DFT results

According to DD-PBE0 on HSE06 geometries, the N$_\text{O}$–N$_\text{O}$ pair in beta-Ga$_{2}$O$_{3}$ (space group C2/m) (charge +1, spin 1/2, on the O site with 3 Ga at a mean 1.87 Å and the O site with 3 Ga at a mean 1.87 Å, about C2h symmetry, nucleus: Ga with 6 O at 1.93 to 2.08 Å, 3.74 Å from the atom with the most spin, mean of 4 alike) (remark: this charge is never the stable one) has a ⁶⁹Ga quadrupole coupling constant of 12.2 MHz and a spin-up minus spin-down electron count in the atom's Voronoi cell of 0.000 electrons.
According to PBEsol on HSE06 geometries, Li on Ga's site in wurtzite GaN (space group P63mc) (charge +1, spin 3/2, about Cs symmetry, nucleus: Ga with 4 N at 1.93 to 1.95 Å, 1.95 Å from the atom with the most spin, mean of 2 alike) (remark: a lower, rearranged state exists; the ground state is unsure) has a ⁶⁹Ga quadrupole coupling constant of 8.91 MHz and a spin-up minus spin-down electron count in the atom's Voronoi cell of 0.000 electrons.
According to PBEsol on HSE06 geometries, the Si$_\text{Ga}$–Li$_\text{Zn}$ pair in monoclinic InGaZnO$_{4}$ (space group P2/m) (Ga and Zn ordered in rows, charge +1, spin 1/2, about C1 symmetry, nucleus: Ga with 5 O at 1.87 to 2.08 Å, 1.92 Å from the atom with the most spin) has a ⁶⁹Ga quadrupole coupling constant of 7.40 MHz and a spin-up minus spin-down electron count in the atom's Voronoi cell of -0.008 electrons.